Computed values

| crystal | system | method | remark | result |
|---|---|---|---|---|
| amorphous In-Zn mixed oxide with a molar In-to-Zn ratio of 2:1 | In atom (bonded to 6 O; 3.41 Å from the defect) at an O vacancy (charge 0; the missing O was bonded to 3 In and 1 Zn; nearest metals In at 2.0 Å, In at 2.1 Å, In at 2.5 Å, Zn at 2.8 Å and In at 3.0 Å) | r²SCAN | such values missed their lab check, which had only other elements; a learned potential made the glass; it may ionize in a larger cell | quadrupole coupling constant C_Q of ¹¹⁵In -159 MHz; quadrupole asymmetry parameter η 0.58 |
| amorphous phase of In-Ga-Zn-O with 3:2:1 cation stoichiometry | In atom (bonded to 6 O; 3.13 Å from the defect) at an O vacancy holding two H (charge 0; as two H on metals; the missing O was bonded to 1 In and 2 Ga; nearest metals Ga at 2.1 Å, In at 2.1 Å, Ga at 2.4 Å, Ga at 3.2 Å and In at 3.7 Å) | HSE06 on r²SCAN geometries | such values missed their lab check, which had only other elements; a learned potential made the glass; the sign means little, as η is near 1 | quadrupole coupling constant C_Q of ¹¹⁵In 188 MHz |
| amorphous In-Zn mixed oxide with a molar In-to-Zn ratio of 5:1 | In atom (bonded to 5 O; 3.72 Å from the defect) at an O vacancy (charge +2; the missing O was bonded to 3 In; nearest metals In at 2.5 Å, In at 2.6 Å, In at 2.6 Å, In at 3.4 Å and In at 3.4 Å) | LAK on r²SCAN geometries | such values missed their lab check, which had only other elements; a learned potential made the glass | quadrupole coupling constant C_Q of ¹¹⁵In -250 MHz |
| amorphous phase of In-Ga-Zn-O with 3:1:1 cation stoichiometry | In atom (bonded to 6 O; to 5 O without the defect; 3.76 Å from the defect) at interstitial H (charge -1; as H on metal; nearest metals In at 1.8 Å, In at 2.2 Å, In at 2.8 Å, Ga at 3.6 Å and In at 3.6 Å) | HSE06 on r²SCAN geometries | such values missed their lab check, which had only other elements; a learned potential made the glass; the structure isn't a minimum in HSE06; usually not the lowest form at this charge; includes a lasting rearrangement of the glass | quadrupole coupling constant C_Q of ¹¹⁵In -152 MHz |
| amorphous In-Ga mixed oxide with a molar In-to-Ga ratio of 3:1 | In atom (bonded to 6 O; 3.94 Å from the defect) at an O vacancy holding one H (charge +1; as H on metal; the missing O was bonded to 2 In and 2 Ga; nearest metals Ga at 1.9 Å, In at 2.3 Å, Ga at 2.4 Å, In at 2.5 Å and Ga at 3.4 Å) | LAK on r²SCAN geometries | such values missed their lab check, which had only other elements; a learned potential made the glass; the structure isn't a minimum in HSE06; includes a lasting rearrangement of the glass | quadrupole coupling constant C_Q of ¹¹⁵In -248 MHz |